{"compound": "inward diffusion of F at the Si-terminated ZrSi2(021) surface", "system": "axes c < a < b, the most weakly bound atom of an adsorbed layer of 4.9 F atoms/nm² (3 per cell), with the others left on the surface, from its most stable site on the surface to that up to 2.58 Å deep", "method": "r2SCAN+rVV10 on rescaled rev-vdW-DF2 geometries", "remark": "not checked against measurements; the saddle leads to a state with another adatom moved", "overall energy barrier without zero-point correction [eV]": 3.59}
{"compound": "near-surface diffusion of N deeper into Al/Ni-terminated NiAl(110)", "system": "weakest-bound atom of a 10.0 atoms/nm² N adlayer (7 per supercell), from its preferred adsorption site to its preferred subsurface site in the top 2.15 Å, others still adsorbed", "method": "RPBE on rescaled rev-vdW-DF2 geometries", "remark": "not checked against measurements; the layer reconstructs the surface, and other reconstructions may be lower; metastable, as a structure with a displaced host atom lies over 1 eV lower", "overall energy barrier without zero-point correction [eV]": 1.76}
{"compound": "hydrogen-passivated Si₀.₅Ge₀.₅(100)-2×1 surface with a single H bonded to every dimer atom", "system": "etch step (*Ge)2(*SiH)Ge• + Br2(g) → (*Ge)2(*SiH)GeBr + Br(g) (the dangling bond taking Br from Br2), 1.22 nm² supercell", "method": "r2SCAN+rVV10", "remark": "this method missed its lab check on barriers; a higher saddle may lie on the way; no saddle was found; one random arrangement of the alloy; other bonds change too; semilocal DFT tends to lower or remove radicals' barriers; the by-product is still bonded", "overall energy barrier (largest increase from any state to a subsequent one, including desorption) [eV]": 1.07}
{"compound": "penetration of atomic sulfur into the silicon-terminated (111) surface of CoSi₂", "system": "2.0 sulfur atoms nm⁻², surface to subsurface (depth ≤ 2.58 Å), most stable site in each region", "method": "BEEF-vdW on rescaled rev-vdW-DF2 geometries", "remark": "not checked against measurements; the thin clean slab is slightly more stable with its upper planes slid; a lower route may have been missed; the saddle leads to a state with a displaced host atom", "overall energy barrier without zero-point correction [eV]": 4.46}
{"compound": "α-cristobalite SiO2(101) with 4.9 single silanols per nm²", "system": "reaction O-H* + Nb(NtBu)(NEt2)3 → O-Nb(NtBu)(NEt2)2* + HNEt2 (first ligand exchange), 1.63 nm² cell", "method": "RPBE//r2SCAN+rVV10", "remark": "r2SCAN+rVV10 missed its lab check on barriers; no saddle was found; the barrier from the intact adsorbed state is unknown", "overall energy barrier including desorption (largest rise from any state to a subsequent one) [eV]": 0.56}
{"compound": "(01-12) surface of InF₃", "system": "ligand transfer F* + SiHCl(CH3)2 → Cl* + SiHF(CH3)2, which hands Cl to a top In atom (originally bonded to 6 F), surface unit cell of 1.17 nm²", "method": "rev-vdW-DF2//r2SCAN+rVV10", "remark": "r2SCAN+rVV10 missed its lab check on barriers; a more strongly bound state lies off this path", "overall barrier including desorption (largest rise from any state to a later one) [eV]": 0.38}
{"compound": "near-surface diffusion of C deeper into Si/Ti-terminated Ti₅Si₃(0001)", "system": "2.1 C atoms/nm², from the lowest-energy site within 2.15 Å below the surface to the lowest-energy site at a depth of 2.15–4.3 Å", "method": "BEEF-vdW on rescaled rev-vdW-DF2 geometries", "remark": "not checked against measurements", "overall energy barrier without zero-point correction [eV]": 3.58}
{"compound": "inward diffusion of F at the Al-terminated Al3Ti(110) surface", "system": "the most weakly bound atom of an adsorbed layer of 5.7 F atoms/nm² (4 per cell), with the others left on the surface, from its most stable site on the surface to that up to 2.15 Å deep", "method": "BEEF-vdW on rescaled rev-vdW-DF2 geometries", "remark": "not checked against measurements; a lower route may have been missed", "overall energy barrier without zero-point correction [eV]": 2.98}
{"compound": "inward diffusion of B at the Cu(100) surface", "system": "1.7 B atoms/nm², from its most stable site up to 2.15 Å deep to that 2.15 to 4.3 Å deep", "method": "r2SCAN+rVV10 on rescaled rev-vdW-DF2 geometries", "remark": "not checked against measurements; a host atom moved far off its site; metastable, as a structure with a displaced host atom lies lower; a whole plane shifted sideways, so it may depend on the slab's size", "overall energy barrier without zero-point correction [eV]": 0.98}
{"compound": "hydroxylated monoclinic HfO2(-111), with 2.3 terminal OH and 2.3 bridging OH per nm²", "system": "reaction O-H* + Ru(EtCp)(dmpd) → O-Ru(EtCp)* + Hdmpd (first ligand exchange; dmpd = 2,4-dimethylpentadienyl), 1.31 nm² cell", "method": "HSE06-D3(BJ)//r2SCAN+rVV10", "remark": "r2SCAN+rVV10 missed its lab check on barriers; the path ends above the lowest product, and the step's own rise may be far lower; the saddle may be that of another motion", "overall energy barrier including desorption (largest rise from any state to a later one) [eV]": 2.43}
{"compound": "inward diffusion of F at the Ru(0001) surface", "system": "the most weakly bound atom of an adsorbed layer of 5.2 F atoms/nm² (3 per cell), with the others left on the surface, from its most stable site on the surface to that 2.15 to 4.3 Å deep", "method": "RPBE on rescaled rev-vdW-DF2 geometries", "remark": "not checked against measurements; the saddle leads to a state with a displaced host atom; the saddle leads to a state with another adatom moved", "overall energy barrier without zero-point correction [eV]": 7.62}
{"compound": "α-AlF3(11-20)", "system": "ligand transfer F* + B(CH3)3 → CH3* + BF(CH3)2, which hands CH3 to a top Al atom (originally bonded to 5 F), 1.39 nm² cell", "method": "HSE06-D3(BJ)//r2SCAN+rVV10", "remark": "r2SCAN+rVV10 missed its lab check on barriers; a more strongly bound state lies off this path", "overall barrier including desorption (largest rise from any state to a later one) [eV]": 0.76}